CdPbSe₂ (P4/mmm, no. 123), at the lattice parameters of PbHgSe₂ / DFT (r2SCAN) / mean nearest-neighbor separation: 2.913 Å / ⟨dNN⟩ (Cd site, 10-fold coordination): 3.383 Å